DFT results

When antipolar orthorhombic (Pbca) HfO2 with Y on 6.25% of cation sites, compensating vacancies on 1.56% and uncompensated vacancies on 3.12% of O sites (zero external stress, random alloy modelled by one Hf30Y2O61 SQS) is calculated with r2SCAN+rVV10, the mean Y charge state from Bader partitioning, positive for electron loss is 2.25 e, the mean Hf charge state from Bader partitioning, positive for electron loss is 2.64 e and the mean O charge state from Bader partitioning, positive for electron loss is -1.37 e.
When interstitial H in amorphous In-Ga oxide (In:Ga = 2:1) (charge -1, with H bonded to In at 1.78 Å, In at 2.04 Å, and 2.29 Å from the nearest O) is calculated with r²SCAN (remark: a learned potential made the glass; this method's wavenumbers just missed their lab check), the top harmonic frequency among the H vibrations is 1637 cm-1 and the Bader charge of H is -0.41 e.
We ran HSE06 on r2SCAN+rVV10 geometries on lanthanum- and aluminum-doped Pca2_1 HfO2 with the two dopants on 6.25% and 6.25% of the cation sites respectively and 3.12% of the O sites vacant for charge compensation (fully relaxed at zero stress, one Hf28La2Al2O62 special quasirandom structure, uniform switching path that exchanges the polar and spacer layers) (remark: the polar phase is strongly distorted; includes an atom's hop to another site) and found that its theoretical energy gap (at the transition state) is 5.8 eV.
When an O vacancy in zircon-type hafnium(IV) silicate (net magnetization 1 μB (q = +1), 0 μB (q = 0)) is calculated with r²SCAN (remark: one charge is never the lowest (negative U); such energies were too low in their lab check), the vertical transition energy for radiative electron capture, initial charge state +1 is 2.33 eV, the E_abs for electron photoemission to the conduction band from q = 0 (vertical) is 5.10 eV, the vertical photoluminescence energy for hole capture at charge 0 is 0.90 eV and the vertical optical ionization energy, hole to the valence band, initial charge state +1 is 3.66 eV.
When the gas-phase dissociation Mg(OH)(OiPr)⁺ → Mg(OiPr) + OH⁺ is calculated with ωB97M-V//ωB97X-D3(BJ) (remark: not checked against measurements), the 0 K dissociation energy is 8.75 eV.
When oxygen at a Σ7 (0001) twist boundary in hexagonal close-packed ruthenium (interstitial solute, areal density 2.26 nm⁻²) is calculated with PBEsol + Landauer transport (remark: the same calculation in r2SCAN missed its lab check on pure metals' clean boundaries; the solute changed the boundary's structure; may not be converged), the increase in resistance-area product over the clean boundary is -0.023 fΩ m², the specific resistance (resistance × area) is 0.602 fΩ m², the average reflection probability R is 50.2 % and the G/A (Landauer) is 0.8344 ×10¹⁵ S/m².
We ran HSE06 on the N_O substitutional defect in the TiN(001)/m-ZrO2(010)/TiN(001) heterostructure with 5.5 O/nm² in excess (in monoclinic ZrO2, 4.6 Å from the outermost electrode layer at interface 1, site with 3 Zr nearest neighbours, areal density 9.2×10¹³ cm⁻²) (remark: one site in one model) and found that its defect charge state q at the Fermi level of the electrode is -1 e, its change in the electrode's Bader electron count caused by the defect is -0.36, its shortest bond length of the N atom, to Zr is 2.02 Å and its Bader charge of the N atom is -1.65 e.
When near-interfacial V_O defect containing 2 added H atoms, a-HfO2 on a-InGa3Zn2O8 (0.2 Å deep in a-HfO2, measured from interface 1) is calculated with r²SCAN (remark: one site in one model; includes a wider rearrangement of the stack; a lower structure may be missing; the passivant doesn't stay bonded at the defect; not checked against measurements), the −ΔE for the capture of 2 free H atoms, EF at the VBM of a-InGa3Zn2O8 is 9.25 eV, the energy required to remove 2 H as free atoms, with EF at the mid-gap of amorphous InGa3Zn2O8 is 7.54 eV and the total binding energy with respect to 2 isolated H atoms (positive = stable), Fermi level at the a-InGa3Zn2O8 conduction band edge is 5.84 eV.